Computed values

We ran r2SCAN meta-GGA on Ti substituting for Ni at the Σ5 (210)[001] symmetric tilt grain boundary in fluorite NiSi2 (most stable site, one solute atom per 1.30 nm²) and found that its shortest Ti-Si distance from the solute is 2.48 Å, its Bader charge of the Ti solute is 1.21 e, its Hirshfeld magnetic moment of the Ti solute is 0.00 μB and its Voronoi volume of the Ti solute is 14.6 Å³.